Calculated properties

Compound  Case  Functional  Remark  Molecular adsorption energy, E(surface + molecule) − E(surface) − E(molecule) [eV]
clean molybdenum (110) surface  (diisopropylamino)silane adsorbed on a full inhibitor layer of butanethiol (bound by BuSH → C4H9S* + ½ H2; 5.9 per nm²), less one molecule per cell,, surface cell area 1.54 nm²  rev-vdW-DF2//r²SCAN+rVV10  not checked against measurements  -0.43
clean copper (111) surface  tricarbonyl(trimethylenemethane)ruthenium adsorbed on a full inhibitor layer of butanethiol (bound by BuSH → C4H9S* + ½ H2; 6.1 per nm²), surface cell area 1.48 nm²  optB88-vdW//r²SCAN+rVV10  not checked against measurements  -0.44
methylated a-SiO2 representing SiOCH, with surface densities of 2.8 nm⁻² for Si-CH3 and 1.4 nm⁻² for OH  acetylacetone (enol) adsorbed, surface cell area 1.45 nm²  r²SCAN+rVV10  not checked against measurements; one patch of a glass that a learned potential made; the slab may have a lower form  -0.84
bare TiN(100) surface  (2,4-dimethylpentadienyl)(ethylcyclopentadienyl)ruthenium adsorbed on a full inhibitor layer of butanal (bound by butanal → C4H7O* + ½ H2; 5.6 per nm²), less one molecule per cell,, surface cell area 1.78 nm²  rev-vdW-DF2//r²SCAN+rVV10  not checked against measurements  -0.58
clean ruthenium (0001) surface  HfI4 adsorbed on a full inhibitor layer of butanethiol (bound by BuSH → C4H9S* + ½ H2; 5.7 per nm²), less one molecule per cell,, surface cell area 1.57 nm²  optB88-vdW//r²SCAN+rVV10  not checked against measurements; it binds more strongly between the inhibitors  -0.97
amorphous Si3N4 with 4.3 NH2 and 4.3 NH per nm², carrying the product of Ru(tmm)(CO)3 → Ru(tmm)(CO)2* + CO  H2 adsorbed, surface cell area 1.16 nm²  ωB97M-V//r²SCAN+rVV10  not checked against measurements; one patch of a glass that a learned potential made; the slab has a lower form  -0.11
clean tungsten (110) surface  H2O adsorbed on a full inhibitor layer of pyridine (bound by pyridine → C5H4N* + ½ H2; 4.7 per nm²), surface cell area 1.48 nm²  RPBE//r²SCAN+rVV10  r2SCAN+rVV10 missed its lab check on layers' densities and losses  0.59
a-HfO2 (6.7 OH/nm²)  tetrakis(dimethylamido)hafnium adsorbed on a full inhibitor layer of ethanethiol (bound by EtSH + OH* → C2H5S* + H2O; 3.3 per nm²), surface cell area 1.19 nm²  optB88-vdW//r²SCAN+rVV10  not checked against measurements; one patch of a glass that a learned potential made  -1.01
a-Al2O3 (7.2 OH/nm²)  (cyclopentadienyl)indium adsorbed, surface cell area 1.11 nm²  rev-vdW-DF2//r²SCAN+rVV10  not checked against measurements; one patch of a glass that a learned potential made; the adsorbed molecule has a nearly broken bond; the slab has a lower form  -0.87
non-crystalline RuO2 skin on Ru(0001) carrying 3.8 OH groups per nm² (native oxide of ruthenium, modelled)  MoCl5 adsorbed on a full inhibitor layer of bis(dimethylamino)dimethylsilane (bound by SiMe2(NMe2)2 + H* → SiC4H12N* + C2H7N; 1.9 per nm²), surface cell area 1.57 nm²  r²SCAN+rVV10  not checked against measurements; one patch of a glass that a learned potential made; the adsorbed precursor is ionized, so this holds only at about one per cell  -0.99
AlN(0001) surface terminated by NH2 on three quarters of the top Al and by NH3 on the remaining quarter  (dimethylamino)trimethylsilane adsorbed, surface cell area 1.00 nm²  ωB97M-V//r²SCAN+rVV10  not checked against measurements; the polar slab has an unscreened field  -0.68
amorphous TiO2 with 4.1 OH per nm²  H2O adsorbed on a full inhibitor layer of (dimethylamino)trimethylsilane (bound by SiMe3(NMe2) + H* → SiC3H9* + C2H7N; 3.4 per nm²), 1.46 nm² cell  ωB97M-V//r²SCAN+rVV10  r2SCAN+rVV10 missed its lab check on layers' densities and losses; one patch of a glass that a learned potential made  -0.43
Cu native-oxide surrogate, Cu2O(100) with 5.6 bridging OH per square nanometer  (cyclopentadienyl)tris(dimethylamido)hafnium adsorbed, surface cell area 1.43 nm²  optB88-vdW//r²SCAN+rVV10  not checked against measurements  -1.26
amorphous Ta2O5 with 4.7 OH per nm²  MoCl5 adsorbed on a full inhibitor layer of ethanol (bound by EtOH + OH* → C2H5O* + H2O; 4.7 per nm²), less one molecule per cell,, 1.27 nm² cell  HSE06-D3(BJ)//r²SCAN+rVV10  not checked against measurements; it binds more strongly between the inhibitors; one patch of a glass that a learned potential made; the slab has a lower form  -1.27
native oxide of Co metal (wurtzite CoO(0001) model, 5.7 bridging OH groups per nm²)  MoCl5 adsorbed on a full inhibitor layer of acetylacetone (enol) (bound by Hacac + OH* → C5H7O2* + H2O; 2.8 per nm²), surface cell area 1.40 nm²  r²SCAN+rVV10  not checked against measurements; a surface atom is drawn up, over an unknown barrier; includes a rearrangement of the surface  -3.40
clean cobalt (0001) surface  tetrakis(dimethylamido)hafnium adsorbed on a full inhibitor layer of ethanol (bound by EtOH → C2H5O* + ½ H2; 5.4 per nm²), less one molecule per cell,, surface cell area 1.47 nm²  rev-vdW-DF2//r²SCAN+rVV10  not checked against measurements; the reference layer relaxed to a lower form  -0.55
Si(100)-(2×1), with one H on each dimer atom  pyridine adsorbed, 1.18 nm² cell  HSE06-D3(BJ)//r²SCAN+rVV10  not checked against measurements  -0.34
clean platinum (111) surface  MoO2Cl2 adsorbed on a full inhibitor layer of 3-hexyne (bound by hexyne → C6H9* + ½ H2; 3.0 per nm²), less one molecule per cell,, surface cell area 1.67 nm²  rev-vdW-DF2//r²SCAN+rVV10  not checked against measurements  -1.12
hydroxylated (-111) surface of monoclinic ZrO2, with 4.5 bridging OH groups per nm²  MoCl5 adsorbed on a full inhibitor layer of bis(dimethylamino)dimethylsilane (bound by SiMe2(NMe2)2 + H* → SiC4H12N* + C2H7N; 2.3 per nm²), surface cell area 1.33 nm²  optB88-vdW//r²SCAN+rVV10  not checked against measurements; the reference layer relaxed to a lower form  -0.57